Zr4Mn3Fe2Ni2Ru (Amm2)
functional: r2SCAN
average volume per atom: 15 Å³/atom

Bi7MoO8(NO3)8 (Cm)
functional: r2SCAN+rVV10
average volume per atom: 13 Å³/atom

OsPtAg (R-3m)
functional: r2SCAN
average volume per atom: 15 Å³/atom

Sc5SbSe5 (C2/m)
functional: r2SCAN
average volume per atom: 23 Å³/atom

ZrHS (P4/nmm)
functional: r2SCAN
average volume per atom: 14 Å³/atom

Al2Ge3Se2 (R-3m)
functional: r2SCAN+rVV10
average volume per atom: 24 Å³/atom

CsHf24Sb20Te8 (P-6m2)
functional: r2SCAN+rVV10
average volume per atom: 29 Å³/atom

Ho3Rh2Si3 (Cmcm)
functional: r2SCAN
average volume per atom: 19 Å³/atom